Simulation summary

Task: estimate the r2SCAN+rVV10 result for Hf0.5Zr0.5O2 in the tetragonal P42/nmc structure with Tm replacing 12.5% of the cations, charge-balanced by vacancies on 3.12% of the O sites (fully relaxed Hf14Zr14Tm4O62 supercell, one special quasi-random structure).
Answer: effective coordination of Tm atoms 7.7, mean bond distance of Tm to its bonded neighbours 2.305 Å, effective coordination of Hf atoms 6.9, mean bond distance of Hf to its bonded neighbours 2.145 Å, effective coordination of Zr atoms 6.8 and mean bond distance of Zr to its bonded neighbours 2.155 Å